Task: estimate the PBE+D3(BJ) result for monoclinic BiSbSeTe₂ (Cm, No. 8) ((001) biaxial strain, ε = +1%).
Answer: calculated band gap 0.22 eV

Q: What does PBE+D3 give for CuZn (R-3m)?
A: The density of states within about 0.2 eV of the Fermi level is 0.271 states/eV per atom and the mean Fermi velocity is 11.62 10⁵ m/s.